Calculated properties

formula, symmetry, functional, static dielectric constant κ, lab value
ScSeS, P-1, r2SCAN, 19.4, -
Ca3Ge2P4, P2_1/c, r2SCAN, 15.7, -
Y2VO4(PO4), I-4m2, r2SCAN, 10.0, -
Ca2AlVO5, Cm, r2SCAN+U and HSE06, 13.7, -
GaGeO3, P-31m, r2SCAN, 9.1, -
C12H12Br2CdN2O2, P-1, r2SCAN and r2SCAN+rVV10, 4.8, -
YAlO3 (yttrium orthoaluminate), R-3c, r2SCAN, 42.8, "YAlO3 (phase not stated): static permittivity 16 (77 K, at 10 GHz)"
YCu2O4, C2/c, PBEsol+U, 15.0, -